1. monoclinic O2Zr (space group P2_1/c, #14), point defect C_i, charge +2, C1 symmetry, local vibrational mode: the highest of 3: RPBE at r2SCAN's lattice (remark: its lab check passed, but had no case like this) harmonic vibrational frequency 1249 cm-1
2. RuHOF3_ads on ruthenium (0001): rev-vdW-DF2 net Bader charge of the adsorbate -1.61 e, ΔWF on adsorption, 1.02 nm² per adsorbate 1.06 eV, highest unscaled harmonic adsorbate frequency ω_max 1578 cm-1